crystal  space group  case  functional  remark  result
F-modified Si(100) (13.5 F nm⁻² added to the bare p(2×2) buckled-dimer reconstruction)  -  one impact of a neutral 25 eV H atom, normal incidence, aimed 0.1 Å from the highest Si atom, on a line passing 1.30 Å from F 0.8 Å above the top and 1.50 Å from F 0.6 Å above the top, slab at 0 K, at the moment of greatest force on the projectile  PBEsol on r2SCAN geometries  not checked against measurements; the pseudopotentials make the closest collision's repulsion too low; one trajectory, not a mean  E_pot − E_pot(slab at rest, projectile at ∞) 23.97 eV
As vacancy near the interface of In₀.₅Al₀.₅As strained in-plane to the In₀.₅Ga₀.₅As(001) lattice  -  0.7 Å into the In0.5Ga0.5As from interface 1, at a site bonded to 1 Al + 1 Ga + 2 In  DFT (r2SCAN)  one site in one model; the same calculation in HSE06 missed its lab check  defect effective U parameter centered on charge state 0 -0.03 eV; defect effective U parameter centered on charge state -1 0.43 eV
gas-phase dissociation NbHEt4⁻ → NbEt4 + H⁻  -  -  ωB97M-V//ωB97X-D3(BJ)  not checked against measurements  fragmentation energy at 0 K 2.45 eV
SiH₃SiH₂SiH₂ on Si-terminated C54 TiSi₂(111) with 5.9 preadsorbed I atoms per nm²  -  surface cell area 1.36 nm²  rev-vdW-DF2  the surface itself rearranges; an adsorbed state may be short-lived; the layer has a lower arrangement that the search missed  total net Bader charge summed over the adsorbate atoms -0.39 e; work function shift upon adsorption -0.02 eV; highest harmonic wavenumber of the adsorbate 2173 cm-1
wurtzite AlN  P63mc  B on Al's site next to Hf on Al's site, charge 0, spin 1/2, about C1 symmetry, nucleus: Al with 4 N at 1.87 to 1.89 Å, 3.06 Å from the atom with the most spin  PBEsol on HSE06 geometries  the isotropic part lacks core polarization  ²⁷Al isotropic hyperfine coupling constant 45.1 MHz; ²⁷Al anisotropic hyperfine constant b (A∥ = a + 2b) -0.33 MHz
bare bixbyite Y2O3(111)  -  ligand transfer O* + SO2Cl2 → O-SO2Cl* + Cl*, which hands Cl to a top Y atom (originally bonded to 5 O), 1.94 nm² cell  ωB97M-V//r2SCAN+rVV10  not checked against measurements; the ligand ends on another atom  energy of reaction at the most stable site found, referenced to the separated reactants -4.71 eV
p(2×2) asymmetric-dimer phase of clean Si₀.₅Ge₀.₅(100)  -  Si atom (bonded to H and 3 C) of intact adsorbed SiHMe3, surface coverage 0.82 nm⁻²  r2SCAN ΔSCF on r2SCAN+rVV10 geometries  its lab check passed, but had no case like this; one random arrangement of the alloy  initial-state contribution to the Si 2p3/2 core-level shift relative to the substrate peak 0.51 eV
amorphous InGaZnO4 (cooled at 270 K/ps)  -  O atom (of those within 4 Å) whose 1s level changes most at an O vacancy (charge 0)  LAK with a full core hole on r2SCAN geometries  such values missed their lab check; a learned potential made the glass; some sites may ionize in a larger cell; some sites aren't minima in HSE06; some sites include a lasting rearrangement of the glass  ⟨E_onset⟩ of O K-edge XAS over the 3 sites bound to 2 In and 2 Zn (σ = 0.25 Mb, 1 eV smearing, energy scale set by the measured ZnO peak) 531.36 eV; O K-edge onset for O bonded to 3 In (σ = 0.25 Mb, 1 eV broadening, calibrated to expt. ZnO peak, avg. of 4 sites) 530.88 eV; O K-edge XAS onset energy averaged over the 3 sites coordinated by 1 In, 1 Ga and 1 Zn (at a cross section of 0.25 Mb, broadened by 1 eV, aligned to the experimental ZnO peak) 531.19 eV; mean O K-edge centroid energy for 32 sites (528–548 eV window, 1 eV broadening, calibrated against the experimental ZnO peak) 538.44 eV; centroid energy E_c of the O K-edge X-ray absorption spectrum (integration window 528–548 eV, 1 eV broadening, measured ZnO peak as energy calibrant, smallest value for 32 sites) 537.86 eV; highest O K-edge XAS centroid among 32 sites (528–548 eV window, 1 eV broadening, aligned to the experimental peak of ZnO) 538.93 eV
(110) CuCl surface  -  ligand transfer Cl* + Sn(acac)2 → acac* + SnCl(acac), which hands acac to a top Cu atom (originally bonded to 3 Cl), 1.60 nm² surface cell  r2SCAN+rVV10  the saddle may be that of another motion; the whole slab distorted, so it may not be the real surface  ZPE(TS) − ZPE(adsorbed state) -0.02 eV; ZPVE correction to the saddle-point energy relative to isolated reactants -0.01 eV
gallium aluminum phosphide GaAl₃P₄  P-43m, cubic  Ni in an interstitial position, atomically ordered alloy  r2SCAN with HSE06 band edges  a lower state may be missing  zero-phonon line for electron capture in charge state +1 1.61 eV; reorganization energy for electron capture by the q = +1 defect 0.16 eV; mean phonon energy E_ph for capture of an electron by the +1 charge state 38 meV; lower bound on the Huang–Rhys factor S for electron capture in charge state +1 4.2; classical CC-diagram barrier to nonradiative electron trapping by a defect of charge +1 3.29 eV; emission linewidth at 300 K for electron capture by the +1 charge state 0.23 eV
β-Si₃N₄(0001) (NH₂: 6.0 nm⁻², NH: 6.0 nm⁻²)  -  band of the C-O stretch of CO bonded to Ru (the higher in wavenumber of 2 such; one mode per cell) at the reacting site after the step Ru(chd)(CO)3 → Ru(chd)(CO)2* + CO (chd = 1,3-cyclohexadiene), cell area 1.5 nm²  rev-vdW-DF2  such values missed their lab check in r2SCAN+rVV10; the product may have lower forms  ν̃_harm 1958 cm-1
bare α-Al2O3(0001)  -  F atom (bonded to Al of the surface; F-surface Al 1.66 Å) of the adsorbed product of the step WF5* → WF4* + F* (earlier: WF6 dissociates at its bond to F), coverage 0.73 per nm²  HSE06 ΔSCF on r2SCAN+rVV10 geometries  its lab check passed, but had no case like this; the product may have lower forms  F 1s binding energy (referenced to the vacuum level of the adsorbate-free surface, calibrated to one measured line) 688.41 eV